Simulation summary

| formula | case | method | remark | result |
|---|---|---|---|---|
| AlCl3* → AlCl2* + Cl* on Co-precovered Al/Co-terminated CoAl(110) (17.6 Co/nm²) | A = 0.91 nm² | optB88-vdW//rev-vdW-DF2 | the same calculation in rev-vdW-DF2 missed its lab check on clean surfaces' barriers; no saddle was found on the path; further bonds break past the saddle | E_max of the proposed path vs. gas-phase reactant -2.00 eV |
| hydroxylated α-Al2O3(0001) (15.3 bridging OH/nm²) | band of the antisymmetric deformation of CH3 bonded to Si (6 modes per cell) at the reacting site before the step O-SiMe3* + Al2Me6 → O-Al2Me5* + SiMe4 (earlier: SiMe3(NMe2) binds at O-H and loses NMe2 as HNMe2), simulation cell of 1.4 nm² | r2SCAN+rVV10 | such values missed their lab check in r2SCAN+rVV10 | ν̃_harm of the band's lowest-wavenumber component 1448 1/cm; ω_harm (highest mode of the band) 1489 1/cm |
| Ta2O5 (amorphous, 4.7 surface OH per nm²) | surface O atom (bonded to Ta, and to Ta of the adsorbate; 1.3 Å below the adsorbate-free surface's top heavy atom) beside the adsorbed product of the step O-H* + Ta(NtBu)(NEt2)3 → O-Ta(NtBu)(NEt2)2* + HNEt2, adsorbate coverage of 0.79 per nm² | PBEsol ΔSCF on r2SCAN+rVV10 geometries | its lab check passed, but had no case like this; one small patch, and a learned potential made the glass; the surface is metastable, as it has a lower form; the product may have lower forms | O 1s core-level binding energy (CLBE, from the surface's pre-adsorption vacuum level, aligned to one measured peak) 534.39 eV; O 1s BE shift from the substrate signal -0.95 eV |
| single Nb adatom on α-cristobalite SiO2(101) with 2.4 OSiMe3 and 2.4 OH per nm² | without surface reaction | rev-vdW-DF2 | the same calculation in r2SCAN+rVV10 missed its lab check; an atom lies within the surface; rests on an intact structure that is metastable against reacting with the surface; the program warned about an electronic state | energy released on adsorbing a free atom from vacuum (positive if exothermic) 1.00 eV |
| parallel-stacked bilayer CaI2 (AbC AbC) | bottom-up stacking notation, uppercase anions | DFT-LDA | not checked against measurements | interlayer distance between facing atomic planes 3.249 Å; interlayer shear mode (SM) frequency for rigid layers 14.2 1/cm; layer-breathing mode (LBM) frequency for rigid layers 26.9 1/cm |
| zircon-type HfSiO4 | Ti_Hf center, charge +1, spin 1/2, about C1 symmetry, nucleus: O with 1 Si at 1.65 Å, 1 Ti at 2.08 Å and 1 Hf at 2.32 Å, 2.63 Å from the atom with the most spin | HSE | - | PAW-sphere p spin population of the atom 0.021 electrons |
| Si2H6 on pristine hexagonal wurtzite ZnO(10-10) | coverage 0.75 per nm², reacted: split into Si2H4 (on O and Zn) and 2 × H (on Zn), 2 Si-H bonds opened | r2SCAN+rVV10 | not checked against measurements; other products may be lower | adsorption energy with surface reaction, referenced to the gas-phase molecule (exothermic negative) -2.51 eV |
| Si2Cl6* on NiSi2(111) (Si-terminated) with 7.8 Cl per nm² pre-adsorbed | A = 1.15 nm² | rev-vdW-DF2 | - | net QTAIM charge on the adsorbate 0.01 e; adsorbate-induced work function change -0.01 eV; maximum harmonic vibrational wavenumber of the adsorbate 584 1/cm |